alpha-rhombohedral boron, substitutional Fe (6-fold site), substitution level 1/48 by rSCAN -> net spin magnetization integrated over the cell 1 μB, maximum site-projected spin moment 0.769 μB
MgCd4Hg3S8 (P3m1), Zn substituting for Hg (site 3 of 3), 1 in 9 by AM05 (remark: doubtful: it includes the strain energy of another functional's geometry) -> substitutional energy -0.77 eV
ScBi2S4Cl (C2/m), (010) surface, 3.9 Å film by DFT-r2SCAN -> electron affinity (EA) 4.25 eV
Hf2S3Se (Pm, monoclinic) by HSE06+D3 (remark: doubtful) -> electron band mass 0.56 m_0
ScZr2Bi (Cmcm), (001) surface, 4.3 Å film by DFT-PBEsol -> surface energy σ 1.40 J m⁻²
CdHgTe2 (P2_1/c, monoclinic), 2D sheet, 1-layer by r²SCAN+D3(BJ) -> calculated VBM–CBM gap 1.53 eV
V3P(100) slab (I-4, tetragonal), t_film = 11.6 Å by HSE12s -> WF 3.31 eV
RuSbS (P2_1, monoclinic) by AK13 -> hole effective mass (harmonic mean over directions) 0.713 m_0
Cr3Si-type Nb3Si, Co replacing Nb, substitution level 1/24 by DFT-r2SCAN -> substitutional energy 0.29 eV
YSc2Al3N6 (P-3m1, trigonal), C replacing N (next to 6 Al), substitution level 1/24 by DFT-r2SCAN -> net spin magnetization integrated over the cell 1 μB, maximum site-projected spin moment 0.307 μB
Ta2VRu5(100) slab (Pbam, orthorhombic), t_film = 10.7 Å by DFT-HSE06 -> calculated VBM–CBM gap 0.00 eV
Fe2CoPt3, slab model of the (010) surface, ~11 Å slab cut parallel to {110} of the tetragonal parent structure, with Ru occupying the outermost Fe sites by mBEEF -> net magnetic moment μ 1.44 μ_B/atom